DFT results

We ran HSE06-D3(BJ)//r2SCAN+rVV10 on the ligand transfer O* + COCl2 → O-COCl* + Cl*, which hands Cl to a top Si atom (originally bonded to 4 O) on amorphous SiO2 with 1.4 free OH per nm² (surface unit cell of 1.45 nm²) (remark: not checked against measurements; one patch of a glass that a learned potential made; the site is in a strained three-membered ring; the surface is metastable, as it has a lower form) and found that its energy of adsorption before the reaction step (negative if bound) is -0.58 eV, its reaction energy from the separated reactants to the product is -1.56 eV and its product energy relative to the isolated reactants, at the most favourable site found is -1.83 eV.
We ran r2SCAN+rVV10 on the reaction Si-N-H* + TaCl5 → Si-N-TaCl4* + HCl (next cycle's ligand exchange; following N-H* + SiCl4 → N-SiCl3* + HCl and then N-SiCl3* + NH3 → N-SiCl2(NH2)* + HCl and then N-SiCl2(NH2)* + NH3 → N-SiCl(NH2)2* + HCl and then N-SiCl(NH2)2* + NH3 → N-Si(NH2)3* + HCl; the grafted Si is bonded to one NH of the surface) on β-Si3N4(0001) surface with 6.0 NH2/nm² and 6.0 NH/nm² (1.50 nm² surface cell) (remark: not checked against measurements) and found that its energy change on reactant adsorption (adsorbed minus separated) is -1.86 eV, its reaction energy from separated reactants to separated products is -0.67 eV, its reaction energy at the best site found, after byproduct desorption and relative to the separated reactants is -0.78 eV, its reaction energy ΔEr before product desorption, referenced to the separated reactants is -1.04 eV and its E_des of the gas-phase product is 0.37 eV.
We ran rev-vdW-DF2//r2SCAN+rVV10 on the reaction P(SiH3)3(g) + Cl* → P(SiH3)2* + SiH3Cl(g) (exchange with a surface group; the two bonds swap partners) at a surface Si atom on chlorine-covered Si(001) with a (2×1) reconstruction (2.36 nm² surface cell) (remark: not checked against measurements) and found that its energy change on reactant adsorption (adsorbed minus separated) is -0.35 eV, its reaction energy from separated reactants to separated products is -0.06 eV and its reaction energy ΔEr before product desorption, referenced to the separated reactants is 0.21 eV.
When the reaction O-ZnCl* + H2O → O-Zn(OH)* + HCl (co-reactant's ligand exchange; following O-H* + ZnCl2 → O-ZnCl* + HCl; the grafted Zn is bonded to one O and one OH of the surface) on hydroxylated (110) face of rutile SnO2 with 4.7 terminal OH and 4.7 bridging OH per nm² (surface cell area 1.29 nm²) is calculated with HSE06-D3(BJ)//r2SCAN+rVV10 (remark: not checked against measurements; sensitive to the slab's thickness), the energy of adsorption before reaction, with negative values for bound states is -1.11 eV and the E(separated products, best site found) − E(separated reactants) is 1.17 eV.
We ran r2SCAN+rVV10 on the etch step CH3F(g) → CH3 (on 1 O) + F (on 1 Hf), with the surface's O-Hf formed, and Hf-O parted (CH3F breaking its C-F bond) on bare amorphous HfO2 (1.19 nm² cell) (remark: not checked against measurements; one patch of a glass that a learned potential made) and found that its energy of adsorption before the reaction step (negative if bound) is -1.06 eV and its reaction energy from the separated reactants to the product is -1.96 eV.
We ran RPBE//r2SCAN+rVV10 on the etch step F2(g) → F (on a further Ge) + F (on the site's own Ge), with none of the surface's bonds parted, though Si-Ge is stretched to 2.9 Å (the first reaction of F2 near the Ge-Si dimer bond of (*Ge)2(*SiF)GeF) on Si0.5Ge0.5(100)-2×1 capped with one F per dimer atom (surface unit cell of 1.22 nm²) (remark: not checked against measurements; one random arrangement of the alloy) and found that its energy of adsorption before the reaction step (negative if bound) is 0.20 eV.
We ran HSE06-D3(BJ)//r2SCAN+rVV10 on the ligand transfer F* + Si(CH3)3(NMe2) → NMe2* + SiF(CH3)3, which hands NMe2 to a top Al atom (originally bonded to 6 F) on α-AlF3(01-12) at its sixfold site (1.92 nm² cell) (remark: not checked against measurements) and found that its energy of adsorption before the reaction step (negative if bound) is -1.34 eV, its reaction energy from the separated reactants to the separated products is 0.28 eV, its ΔE from separated reactants to adsorbed products, prior to desorption is -1.26 eV, its desorption energy of the volatile product is 1.55 eV and its ΔEr between separated reactants and separated products, surface in its lowest-lying structure found is 0.11 eV.
We ran r2SCAN+rVV10 on the etch step (*Ge)(*GeF)2GeF + NH3(g) → (*Ge)(*GeF)2Ge(NH2) + HF(g) (NH3 replacing F) on Ge(110), with one F on each top Ge atom (1.36 nm² cell) (remark: not checked against measurements) and found that its energy of adsorption before the reaction step (negative if bound) is -0.99 eV, its reaction energy from the separated reactants to the separated products is 0.17 eV, its best-site net reaction energy including product desorption, relative to the separated reactants is 0.09 eV, its ΔE from separated reactants to adsorbed products, prior to desorption is -0.33 eV and its desorption energy of the volatile product is 0.51 eV.